Calculated properties

Compound, Symmetry, Case, Method, Remark, Result, measured
SnReS₄ (tin rhenium sulfide), P3m1, -, r²SCAN+rVV10, -, volume per atom 20.4 Å^3/atom, -
krypton (Kr), P6₃/mmc, -, DFT-LDA, -, electron effective mass 0.39 mₑ, "Kr (solid, Fm-3m): electron mass = 0.5 m_e (from Wannier series of methyl iodide impurity, impurity absorption spectra)"
KTlCa2Br6, R3, on the lattice of KTlPb2Br6, sX-LDA, -, threshold energy for strong absorption (10 per micrometer) 5.109 eV; 589 nm reflectivity 8.226 %; refractive index at 589 nm 1.804; optical constant k at λ = 589 nm 0.000; refractive index at 193 nm 1.941; optical constant k at λ = 193 nm 1.158, -
Cu-In compound Cu₂In₅, C2/m, -, SevenNet-0 (machine-learned potential), doubtful: it relaxed to a cell whose proportions differ from the given one's by over 8%; without LO-TO splitting, highest phonon wavenumber at q = 0 (without LO–TO splitting) 172 cm-1, -
CdNi₂Br₆ (cadmium nickel bromide), P3̄1m, -, DFT-LDA, -, calculated VBM–CBM gap 0.48 eV, -
HfZrTi₂Ni₄Si₄, Cm, -, r²SCAN, -, "lattice parameter a 7.050 Å; lattice constant b 7.242 Å; lattice parameter c 7.070 Å; density ρ 6.771 g/cm³; mean nearest-neighbour distance 2.482 Å; ∠(a, c) of the conventional cell 104.5 degrees", -
In-Pd-Au-Sn compound In₂PdAu₃Sn₃, P3m1, -, GGA-PBEsol, -, formation energy from the elements -0.21 eV/atom, -
Cu-Zn compound Cu₄Zn₃, Immm, P = 5 GPa, r²SCAN, -, lattice parameter a 2.622 Å; lattice constant b 3.476 Å; lattice parameter c 18.27 Å; density ρ 8.985 g/cm³; mean nearest-neighbour distance 2.528 Å; min. Zn–1NN distance 2.517 Å, -
Sc₃TiO (scandium titanium oxide), Pm3̄m, constrained to the Sc₃SnO lattice, SCAN, "doubtful: differences from other cells or methods may come from unequal k-meshes, smearings or other settings", largest local magnetic moment (spin contribution) 1.409 Bohr magnetons, -
Pb₂Cd₂SnSe₅ (lead cadmium tin selenide), R3m, -, vdW-DF2, doubtful: it includes the strain energy of another functional's geometry, formation energy from the elements -0.43 eV/atom, -
BaAgLiSe2, Cmme, -, SevenNet-l3i5+D3(BJ) (machine-learned potential), -, volume per atom 24.5 Å^3/atom, -
C₈H₁₂O₄, P1̄, P = 2 GPa, r²SCAN+D3(BJ), doubtful, electron effective mass 3.94 mₑ, -
C₃H₆MoN₂O₆, P2₁/m, P = 4.5 GPa, DFT-LDA, -, calculated VBM–CBM gap 2.35 eV, -
MnTe2, Fd-3m, -, r²SCAN+rVV10, -, density of states within about 0.4 eV of the Fermi energy 0.397 states/eV per atom; largest local magnetic moment (spin contribution) 3.623 Bohr magnetons; energy relative to the R3̄m phase 4.28 meV/atom, "MnTe2 (cubic, Pa-3): ordered moment = 5 μB (for Mn, 4.2 K)"
InNiF₃ (indium nickel fluoride), Pm3̄m, -, GGA-PBEsol, -, formation energy from the elements -1.61 eV/atom, -
MnCO3, P2/c, spins 120° spiral, HSE, -, total magnetic moment per atom 0.00 μB per atom, -